Calculated properties

r²SCAN+rVV10 run on single Se atom on a pristine freestanding 1H-MoS2 monolayer (remark: r2SCAN+rVV10 missed the one such barrier measured; bonds of the sheet break open; the guest pulls one of the sheet's atoms from its place) finished: energy relative to the free atom (at the transition state for passing through) = 5.44 eV
DD-PBE0 run on one incorporated water molecule, molecular or as an OH pair, in amorphous In-Zn-O with atomic ratio In:Zn = 2:1, Fermi level set to the conduction-band minimum, against water vapor (remark: a learned potential made the glass; not checked against measurements, and a related check on crystals missed; without dispersion) finished: standard deviation over sites beside voids of the formation energy (charge 0, as two hydroxyls) = 0.52 eV, standard deviation over sites beside voids of the formation energy (charge 0, as a whole molecule) = 0.31 eV
r²SCAN ΔSCF on r²SCAN+rVV10 geometries run on bare hexagonal La2O3(0001) surface, F atom (bonded to 2 La of the surface) of reacted ClF3 (split into ClF (on La) and 2 × F (on La)), adsorbate coverage of 0.83 per nm² (remark: its lab check passed, but had no case like this; other products may be lower; a little less sure, as it converged slowly) finished: core-level F 1s binding energy (from the vacuum level of the adsorbate-free surface, calibrated to one measured line) = 688.58 eV
HSE06 on r²SCAN geometries run on a-In–Ga–Zn–O with cation ratio In:Ga:Zn = 1:2:1, H atom (neighbours Ga at 1.57 Å (which has 4 O); nearest O at 2.29 and 2.64 Å) at an O vacancy with one H 3.7 Å away (charge 0; as H on metal; the missing O was bonded to 1 In and 2 Ga; the metals nearest to the vacant site are In at 1.7 Å, Ga at 1.8 Å, In at 2.7 Å, Ga at 2.8 Å and Ga at 3.2 Å) (remark: not checked against measurements; a learned potential made the glass; it may ionize in a larger cell; this form is never the stable one in HSE06) finished: isotropic ¹H hyperfine coupling = 14.7 MHz, principal ¹H hyperfine value (smallest in size) = 13.6 MHz, principal ¹H hyperfine value (middle in size) = 13.8 MHz, principal ¹H hyperfine value (largest in size) = 16.5 MHz
r²SCAN run on trigonal W2C (space group No. 162), Bi diffusion by exchange with a vacancy, substitutional on the W site, paired with V_W finished: Bader charge of Bi (at the transition state) = 0.40 e, magnetic moment of Bi (at the transition state) = 0 μB, relaxation volume (at the transition state) = 7.5 Å³, shortest Bi-C distance (at the transition state) = 2.63 Å, shortest Bi-W distance (at the transition state) = 2.69 Å
LAK on r²SCAN geometries run on a-InGaO (In:Ga = 3:1), O atom (bonded to 3 In and 1 Ga; 3.59 Å from the defect) at interstitial H (charge +1; as a hydroxyl; nearest metals In at 2.4 Å, In at 2.6 Å, In at 2.6 Å, In at 2.8 Å and In at 2.9 Å) (remark: such values missed their lab check; a learned potential made the glass) finished: quadrupole coupling C_Q of ¹⁷O = 1.59 MHz
HSE06 + one-dimensional multiphonon theory run on AlN, defect pair of a missing N atom and Ca on the Al site, net magnetization 1 μB (q = -1), 0 μB (q = -2) (remark: depends on where the coupling is taken; such values missed their lab check badly, and real capture can be far faster) finished: direct multiphonon capture cross-section at 300 K (electron capture at charge -1) = 7.5e-20 cm², direct multiphonon capture cross-section at 150 K (electron capture at charge -1) = 1.8e-20 cm², direct multiphonon capture cross-section at 450 K (electron capture at charge -1) = 1.4e-19 cm², direct multiphonon capture coefficient at 300 K (electron capture at charge -1) = 1.6e-12 cm³/s, activation energy of the capture cross-section near 300 K (electron capture at charge -1) = 0.05 eV
HSE06 run on m-HfO2, defect pair of Ta on the Hf site and Ca on the Hf site, charge -2, spin 1/2, about C1 symmetry, nucleus: Hf with 7 O at 2.04 to 2.24 Å, 3.58 Å from the atom with the most spin (remark: hardly checked against measurements for such a metal; the isotropic part lacks core polarization) finished: principal ¹⁷⁷Hf hyperfine value (smallest in size) = 5.33 MHz, principal ¹⁷⁷Hf hyperfine value (middle in size) = 5.87 MHz, principal ¹⁷⁷Hf hyperfine value (largest in size) = 6.22 MHz
PBEsol run on cubic Ta (space group No. 229), substitutional Ge (Ta site) at the mixed-character 1/2⟨111⟩ dislocation with 71° between line and Burgers vector, b = 1/2⟨111⟩, line direction ⟨111⟩, slip plane (110), defect spacing of 8.5 Å along the line (remark: the same calculation in r2SCAN missed its lab check) finished: binding energy to the dislocation (positive if they attract) = 0.91 eV
r²SCAN run on Ti3SiC2 (space group P63/mmc), Pt on C's site finished: Bader charge of Pt = -1.30 e, magnetic moment of Pt = 0 μB, relaxation volume = 12.2 Å³, shortest Pt-Ti distance = 2.41 Å, shortest Pt-C distance = 2.45 Å, shortest Pt-Si distance = 3.02 Å
PBEsol run on W_Si substitutional defect at the (114) symmetric [1-10]-tilt grain boundary in C11b MoSi2, one solute per 0.81 nm² of boundary area (remark: not checked against measurements) finished: segregation energy from a substitutional site in bulk MoSi2 (negative if bound) (most stable site) = -2.80 eV
r²SCAN run on trigonal Ni2Al3 (space group No. 164), P interstitial, P on the Al site with the host atom pushed off it, p(PH3) = p(H2) = 1 bar, assuming no compound formation (remark: not checked against measurements) finished: log10 of the solubility in P atoms per host atom (100 °C) = -10.6, log10 of the solubility in P atoms per host atom (400 °C) = -5.5, log10 of the solubility in P atoms per host atom (800 °C) = -2.9
ωB97X-D3(BJ) run on gas-phase reaction Co(tmeda)Cl2 + SiH2Cl2 → CoH(tmeda)Cl + SiHCl3, tmeda: tetramethylethylenediamine finished: activation entropy at 298 K and 1 bar (from separated reactants, quartet path) = -200.9 J/(mol K), zero-point contribution to the activation enthalpy (from separated reactants, quartet path) = 5.9 kJ/mol
PBEsol ΔSCF on r²SCAN+rVV10 geometries run on Si(100)-2×1 surface saturated with H–Si–Si–OH dimers, all oriented the same way within a row, Cl atom (in Cl2P; bonded to P; one of 2 alike) of reacted PCl3 (split into Cl2P (on Si) and Cl (on Si)), adsorbate coverage of 0.85 per nm² (remark: not checked against measurements; the surface is metastable, as it has a lower form; other products may be lower) finished: core-level Cl 2p3/2 binding-energy shift (relative to Cl bonded to P in gaseous PCl3) = -2.34 eV
harmonic transition-state theory on rev-vdW-DF2 run on *CH3CH2I → *CH2CH2I + *H on Ru(0001) predosed with chlorine to 5.9 atoms nm⁻², supercell area of 1.02 nm² (remark: this method missed its lab check on clean surfaces' barriers; the barrier may be too high, as the path starts above the reactants' lowest state) finished: log10 of the forward rate constant in s⁻¹ (200 °C) = 1.8, log10 of the forward rate constant in s⁻¹ (300 °C) = 3.5, log10 of the forward rate constant in s⁻¹ (400 °C) = 4.8, log10 of the backward rate constant in s⁻¹ (300 °C, per site at unit coverages) = 8.5
r²SCAN+rVV10 run on polar Pca2₁ phase of Hf0.5Zr0.5O2 with 6.25 cat.% Sr and compensating vacancies on 3.12% of O sites, in-plane lattice fixed to the polar phase's (001) plane at +2% biaxial strain, most stable orientation of this phase, one Hf15Zr15Sr2O62 special quasirandom structure finished: effective coordination number of Sr = 6.2, mean bond length of Sr = 2.466 Å, effective coordination number of Hf = 6.5, mean bond length of Hf = 2.131 Å, effective coordination number of Zr = 6.3, mean bond length of Zr = 2.143 Å